Calculated properties

formula; system; theory; remark; d(Sn–O) between the attacked and leaving atoms [Å]; distance of the molecule's chlorine atom from the attacked tin atom [Å]; Cl(molecule)–H(transferred) distance [Å]; leaving O–transferred H separation [Å]
SnO₂ with an amorphous structure; reaction Sn-O + HCl → Sn-Cl + H-O of one molecule with one Sn-O bond, at one 2.05 Å bond picked for a low transition state, with the attacked Sn bonded to 5 O, and the leaving O to 3 Sn at angles of 106° and 126° to the bond, in the product; r2SCAN+rVV10; "a learned potential made the glass; other bonds change too; the molecule falls apart with no barrier; the attacked bond doesn't fully break"; 2.33; 2.52; 1.90; 0.99